[DFT-r2SCAN] Pt2Sn3 (P6_3/mmc, #194), Cr at infinite dilution (remark: it replaces Sn; with a chemical potential of -0.13 eV for the replaced atom): E_sol relative to the pure solute element = 0.57 eV
[DFT-r2SCAN] CsCl-type RuAl, Zr at infinite dilution (remark: it replaces Al; with a chemical potential of -1.42 eV for the replaced atom): E_sol relative to the pure solute element = -1.43 eV
[DFT-r2SCAN] CaZn2 (P6_3/mmc, #194), Mn at infinite dilution (remark: it replaces Zn; with a chemical potential of -0.34 eV for the replaced atom): E_sol relative to the pure solute element = 0.17 eV
[DFT-r2SCAN] C49 HfSi2 (Cmcm, #63), dilute B at the Si position (remark: with a chemical potential of 0.0 eV for the replaced atom): E_sol relative to the pure solute element = 0.06 eV
[DFT-r2SCAN] Ti5NiSb3 (P6_3/mcm, #193), Cr at infinite dilution (remark: it replaces Ni; with a chemical potential of -0.71 eV for the replaced atom): E_sol relative to the pure solute element = 0.88 eV
[DFT-r2SCAN] ZrSiSe (P4/nmm, #129), Ca at infinite dilution (remark: it replaces Zr; with a chemical potential of -2.5 eV for the replaced atom): E_sol relative to the pure solute element = -1.53 eV
[r²SCAN+rVV10] Nb2PdS6 (C2/m, #12), Co at infinite dilution (remark: it replaces Pd; with a chemical potential of -0.91 eV for the replaced atom): E_sol relative to the pure solute element = -0.46 eV
[DFT-r2SCAN] L12 FeNi3 (Pm-3m), dilute S solute (remark: it replaces Fe; with a chemical potential of -0.51 eV for the replaced atom): E_sol relative to the pure solute element = 0.68 eV